Task: estimate the r2SCAN meta-GGA result for BaCu2TiS3Se (P1).
Answer: minimum optical phonon frequency ω_min at the Γ point (imaginary modes negative) 46.34 cm⁻¹

Q: What does GGA-PBEsol give for Ba2Ir2AgRhB4 (C222)?
A: The minimum optical phonon frequency ω_min at the Γ point (imaginary modes negative) is 75.55 cm⁻¹.

Task: estimate the r2SCAN meta-GGA result for RbClF2 (C2/m) (at the lattice parameters of CsClF2).
Answer: minimum optical phonon frequency ω_min at the Γ point (imaginary modes negative) 49.43 cm⁻¹, mean electronic dielectric constant ε_∞ 1.919 and mean long-wavelength refractive index 1.385

Task: estimate the r²SCAN+D3(BJ) result for ZrTeS4 (P2/m) ([100]–[010] shear strain: +5.4%).
Answer: minimum optical phonon frequency ω_min at the Γ point (imaginary modes negative) 23.33 cm⁻¹

Task: estimate the r2SCAN meta-GGA result for HgHf2Ti (P4/mmm).
Answer: minimum optical phonon frequency ω_min at the Γ point (imaginary modes negative) 73.01 cm⁻¹

Q: What does r2SCAN meta-GGA give for InGa6P7 (Imm2) ((001) in-plane biaxial strain of +1.6%)?
A: The minimum optical phonon frequency ω_min at the Γ point (imaginary modes negative) is 62.49 cm⁻¹, the mean electronic dielectric constant ε_∞ is 9.600 and the mean long-wavelength refractive index is 3.098.

Task: estimate the r2SCAN meta-GGA result for AgCu7 (P4/mmm).
Answer: minimum optical phonon frequency ω_min at the Γ point (imaginary modes negative) 64.87 cm⁻¹

Task: estimate the GFN1-xTB (tight binding) result for wurtzite GaAs (P63mc) (+6.75% shear strain between [0001] and [11-20]).
Answer: minimum optical phonon frequency ω_min at the Γ point (imaginary modes negative) 47.10 cm⁻¹

Q: What does GGA-PBEsol give for K7TaO6 (R3)?
A: The minimum optical phonon frequency ω_min at the Γ point (imaginary modes negative) is 18.97 cm⁻¹, the mean electronic dielectric constant ε_∞ is 3.416, the mean long-wavelength refractive index is 1.848 and the birefringence (n_e − n_o) is -0.066.

Task: estimate the r²SCAN+D3(BJ) result for Mg2Ga2S5 (P-3m1).
Answer: minimum optical phonon frequency ω_min at the Γ point (imaginary modes negative) 42.30 cm⁻¹

Task: estimate the SevenNet-l3i5 (machine-learned potential) result for wurtzite-stannite Cu2CdSiSe4 (+3% [010] uniaxial strain, lateral dimensions fixed).
Answer: minimum optical phonon frequency ω_min at the Γ point (imaginary modes negative) 41.28 cm⁻¹

Task: estimate the r²SCAN+rVV10 result for HPbSeCl (C2/m) (+3% biaxial strain in (001), no Poisson relaxation).
Answer: minimum optical phonon frequency ω_min at the Γ point (imaginary modes negative) 29.03 cm⁻¹

Q: What does MACE-MPA-0 (machine-learned potential) give for Mo8Al3B (P422)?
A: The minimum optical phonon frequency ω_min at the Γ point (imaginary modes negative) is 94.68 cm⁻¹.

Task: estimate the AM05 result for RbNaMgO2 (C2/c).
Answer: minimum optical phonon frequency ω_min at the Γ point (imaginary modes negative) 39.33 cm⁻¹

Q: What does PET-MAD-S 1.6 (machine-learned potential) give for theta-TaN (P-6m2) (+0.75% biaxial strain in the (10-10) plane)?
A: The minimum optical phonon frequency ω_min at the Γ point (imaginary modes negative) is 474.4 cm⁻¹.

Task: estimate the optPBE-vdW result for CaPt3B (P4mm).
Answer: minimum optical phonon frequency ω_min at the Γ point (imaginary modes negative) 85.87 cm⁻¹

Q: What does PBEsol+D3(BJ) give for Ba2AuAs (Fm-3m) (at the lattice parameters of Ba2AuSb)?
A: The minimum optical phonon frequency ω_min at the Γ point (imaginary modes negative) is 51.70 cm⁻¹.

Q: What does PET-OMAD-S (machine-learned potential) give for Pb3CdSTe3 (R3m)?
A: The minimum optical phonon frequency ω_min at the Γ point (imaginary modes negative) is 38.18 cm⁻¹.

Q: What does DFT-LDA give for lonsdaleite Ge ([0001]–[11-20] shear strain: +3%)?
A: The minimum optical phonon frequency ω_min at the Γ point (imaginary modes negative) is 51.54 cm⁻¹.

Task: estimate the r2SCAN meta-GGA result for KAuF6 (R-3m).
Answer: minimum optical phonon frequency ω_min at the Γ point (imaginary modes negative) -49.95 cm⁻¹, mean electronic dielectric constant ε_∞ 2.447 and mean long-wavelength refractive index 1.564

Task: estimate the r²SCAN+D3(BJ) result for BeMg3Se2Te2 (Pmm2).
Answer: minimum optical phonon frequency ω_min at the Γ point (imaginary modes negative) 41.85 cm⁻¹, mean electronic dielectric constant ε_∞ 5.065 and mean long-wavelength refractive index 2.251

Task: estimate the r2SCAN meta-GGA result for ordered In0.5Ga0.5Sb0.25As0.75 (P3m1).
Answer: minimum optical phonon frequency ω_min at the Γ point (imaginary modes negative) 36.42 cm⁻¹, isotropic average of the lattice thermal conductivity tensor at 300 K 15.27 W/(m·K), lattice contribution to the thermal conductivity normal to the c axis at 300 K 16.30 W/(m·K), c-axis lattice thermal conductivity at 300 K 13.19 W/(m·K) and isotropic average of the lattice thermal conductivity tensor at 300 K in the absence of isotopic disorder 15.37 W/(m·K)

Q: What does PET-OMat-S (machine-learned potential) give for Ti3WC2As2 (P3m1)?
A: The minimum optical phonon frequency ω_min at the Γ point (imaginary modes negative) is 103.3 cm⁻¹.

Task: estimate the HSE06 hybrid DFT result for Ga5AlP4Sb2 (Pmm2).
Answer: minimum optical phonon frequency ω_min at the Γ point (imaginary modes negative) 54.60 cm⁻¹

Q: What does GGA-PBEsol give for ZnS (R3m)?
A: The minimum optical phonon frequency ω_min at the Γ point (imaginary modes negative) is 56.01 cm⁻¹.

Q: What does DFT-LDA give for NaCuC2 (P4/mmm)?
A: The minimum optical phonon frequency ω_min at the Γ point (imaginary modes negative) is 92.76 cm⁻¹.

Task: estimate the HSE06 hybrid DFT result for Ta3W2Co (P4/mmm) (at the lattice parameters of Ta3W2Mo).
Answer: minimum optical phonon frequency ω_min at the Γ point (imaginary modes negative) 61.89 cm⁻¹

Task: estimate the r2SCAN meta-GGA result for ScBiO3 (Cc).
Answer: minimum optical phonon frequency ω_min at the Γ point (imaginary modes negative) 49.24 cm⁻¹, mean electronic dielectric constant ε_∞ 5.265 and mean long-wavelength refractive index 2.295

Task: estimate the r2SCAN meta-GGA result for Y2ScNa3O6 (C2/m) (on the lattice of Y2ScCu3O6).
Answer: minimum optical phonon frequency ω_min at the Γ point (imaginary modes negative) -201.9 cm⁻¹, mean electronic dielectric constant ε_∞ 3.521 and mean long-wavelength refractive index 1.876

Task: estimate the r2SCAN meta-GGA result for BaMgNF (P4/nmm).
Answer: minimum optical phonon frequency ω_min at the Γ point (imaginary modes negative) 44.68 cm⁻¹, mean electronic dielectric constant ε_∞ 4.249, mean long-wavelength refractive index 2.061 and birefringence (n_e − n_o) -0.064

Task: estimate the MEAM (force field) result for Si3C2 (Cm) (+0.8% biaxial strain in the (001) plane) (remark: doubtful: it relaxed to a cell whose proportions differ from the given one's by over 8%).
Answer: minimum optical phonon frequency ω_min at the Γ point (imaginary modes negative) -221.3 cm⁻¹

Q: What does SevenNet-0 (machine-learned potential) give for Ti2CAs (R3m)?
A: The minimum optical phonon frequency ω_min at the Γ point (imaginary modes negative) is 152.5 cm⁻¹.